According to DFT (PBE), ZnGeN<sub>2</sub> (R-3m) has a reciprocal of the direction-averaged inverse hole effective mass of 0.633 mₑ.

According to DFT (PBE), Pb<sub>2</sub>ZrSnO<sub>6</sub> (Pmm2) (remark: doubtful) has a reciprocal of the direction-averaged inverse hole effective mass of 1.764 mₑ.

At the r2SCAN meta-GGA level, CsRbSiBrI5 (Imm2) (remark: doubtful) shows a reciprocal of the direction-averaged inverse hole effective mass of 0.860 mₑ.

According to DFT (PBEsol), MgScS<sub>2</sub>I (I-4m2) has a reciprocal of the direction-averaged inverse hole effective mass of 0.977 mₑ, a polycrystalline shear modulus in the Voigt-Reuss-Hill approximation of 14.05 GPa, a Young's modulus (Voigt–Reuss–Hill average) of 38.72 GPa, a c<sub>11</sub> of 60.79 GPa and a c<sub>12</sub> of 43.05 GPa.

According to DFT (PBE), LiSbS<sub>3</sub> (R3c) has a reciprocal of the direction-averaged inverse hole effective mass of 0.817 mₑ.

At the PBE+D3(BJ) level, GaS (P6<sub>3</sub>mc) (+1.12% shear strain between [1-100] and [11-20]) shows a reciprocal of the direction-averaged inverse hole effective mass of 0.404 mₑ, a total energy per atom referenced to zero strain of 0.347 meV per atom and a σ<sub>shear</sub> of 0.468 GPa.

At the DFT (PBEsol) level, a nanosheet of GaTe (+2% biaxial strain in its plane) shows a reciprocal of the direction-averaged inverse hole effective mass of 1.496 mₑ, a total energy per atom referenced to zero strain of 5.918 meV per atom and a mean normal membrane stress (tension positive) of 1.386 N/m.

According to PW91, HgZn<sub>2</sub>S<sub>2</sub>Se (Imm2) (remark: doubtful) has a reciprocal of the direction-averaged inverse hole effective mass of 0.215 mₑ.

According to rev-vdW-DF2, PbZnTiO<sub>4</sub> (I4mm) (remark: doubtful: the gap is so narrow that the bands may be inverted) has a reciprocal of the direction-averaged inverse hole effective mass of 1.016 mₑ.

According to DFT (PBE), ordered K<sub>0.5</sub>Na<sub>0.5</sub>H<sub>2</sub>N (Pm) (at 3 GPa) has a reciprocal of the direction-averaged inverse hole effective mass of 1.143 mₑ.

According to PBE+D3, Sn2S3Se (Ima2) (+2% biaxial strain in the (001) plane) (remark: doubtful) has a reciprocal of the direction-averaged inverse hole effective mass of 0.780 mₑ.

At the DFT-LDA level, HfSn<sub>2</sub>GeO<sub>8</sub> (Cmm2) shows a reciprocal of the direction-averaged inverse hole effective mass of 1.536 mₑ.

At the DFT (PBE) level, Sr2PbHf3O9 (P4/mmm) (at 4 GPa) (remark: doubtful) shows a reciprocal of the direction-averaged inverse hole effective mass of 1.551 mₑ.

According to DFT (PBE), SrMg<sub>2</sub>SnH<sub>8</sub> (P-3m1) has a reciprocal of the direction-averaged inverse hole effective mass of 0.683 mₑ.

At the DFT (PBEsol) level, a sheet of GaSe (+0.5% uniaxial strain along a shortest lattice vector) shows a reciprocal of the direction-averaged inverse hole effective mass of 2.983 mₑ, a total energy per atom referenced to zero strain of 0.114 meV per atom and a uniaxial stress (tension positive) of 0.353 N/m.

At the r²SCAN+D3(BJ) level, MgCd2SnO4 (Amm2) (+2% uniaxial strain along [010], other dimensions held) shows a reciprocal of the direction-averaged inverse hole effective mass of 0.786 mₑ, a total energy per atom referenced to zero strain of 1.423 meV per atom and a σ<sub>uniaxial</sub> (tensile > 0) of 1.799 GPa.

At the DFT (PBEsol) level, NaLa<sub>2</sub>FeO<sub>6</sub> (R-3) (+2% biaxial strain in the (11-20) plane, other dimensions held) (remark: doubtful) shows a reciprocal of the direction-averaged inverse hole effective mass of 3.959 mₑ.

At the AM05 level, YScGaN3 (Imm2) (on the lattice of YScAlN3) shows a reciprocal of the direction-averaged inverse hole effective mass of 0.426 mₑ.

At the DFT (PBEsol) level, ordered Sr<sub>0.5</sub>Ca<sub>0.5</sub>Mg<sub>2</sub>Bi<sub>2</sub> (P2/m) shows a reciprocal of the direction-averaged inverse hole effective mass of 0.087 mₑ.

According to DFT (PBE), rutile-type CaBr<sub>2</sub> (-1% uniaxial strain along [110]) has a reciprocal of the direction-averaged inverse hole effective mass of 1.745 mₑ, a total energy per atom referenced to zero strain of 0.530 meV per atom and a σ<sub>uniaxial</sub> (tensile > 0) of -0.433 GPa.

According to optB88-vdW, HfNCl (R-3m) has a reciprocal of the direction-averaged inverse hole effective mass of 0.987 mₑ.

At the r2SCAN meta-GGA level, ordered Hf<sub>0.5</sub>Ti<sub>0.5</sub>O<sub>2</sub> (P2<sub>1</sub>/m) (remark: doubtful) shows a reciprocal of the direction-averaged inverse hole effective mass of 1.526 mₑ.

According to r2SCAN meta-GGA, AgTaO<sub>3</sub> (Pm-3m) (-3% biaxial strain in the (001) plane) has a reciprocal of the direction-averaged inverse hole effective mass of 0.886 mₑ, a total energy per atom referenced to zero strain of 41.64 meV per atom and an avg. in-plane stress (+ = tension) of -18.53 GPa.

According to rev-vdW-DF2, ordered WSe<sub>1.5</sub>Te<sub>0.5</sub> (P3m1) (-2% uniaxial strain along [11-20]) has a reciprocal of the direction-averaged inverse hole effective mass of 1.137 mₑ, a total energy per atom referenced to zero strain of 4.941 meV per atom and a σ<sub>uniaxial</sub> (tensile > 0) of -3.675 GPa.

At the DFT (PBEsol) level, ordered Sn<sub>0.5</sub>Si<sub>0.5</sub>O<sub>2</sub> (P-3m1) (remark: doubtful) shows a reciprocal of the direction-averaged inverse hole effective mass of 2.381 mₑ.

According to DFT (PBE), Be2Zn2S3Se (P3m1) has a reciprocal of the direction-averaged inverse hole effective mass of 0.412 mₑ, a polycrystalline shear modulus in the Voigt-Reuss-Hill approximation of 38.80 GPa, a Young's modulus (Voigt–Reuss–Hill average) of 99.07 GPa, a c<sub>11</sub> of 123.3 GPa and a c<sub>12</sub> of 48.57 GPa.

At the DFT (PBE) level, γ-Sn<sub>3</sub>N<sub>4</sub> (at 6 GPa) (remark: doubtful) shows a reciprocal of the direction-averaged inverse hole effective mass of 0.827 mₑ.

According to rev-vdW-DF2, HfSnS<sub>3</sub>Se (P3m1) (+1.2% uniaxial strain along [1-100]) has a reciprocal of the direction-averaged inverse hole effective mass of 0.319 mₑ, a total energy per atom referenced to zero strain of 1.198 meV per atom and a σ<sub>uniaxial</sub> (tensile > 0) of 1.371 GPa.

According to DFT (PBEsol), Cs2InBiF6 (Fm-3m) has a reciprocal of the direction-averaged inverse hole effective mass of 0.301 mₑ.

According to r²SCAN+D3(BJ), gamma-Si3N4 (Fd-3m) (-1.5% biaxial strain in the (001) plane) (remark: doubtful) has a reciprocal of the direction-averaged inverse hole effective mass of 0.762 mₑ.

According to AM05+U, K<sub>2</sub>ZnH<sub>2</sub>Br<sub>2</sub> (P4/mmm) has a reciprocal of the direction-averaged inverse hole effective mass of 0.815 mₑ.

According to vdW-DF-cx, LuScSi<sub>2</sub>O<sub>7</sub> (C2) has a reciprocal of the direction-averaged inverse hole effective mass of 2.696 mₑ.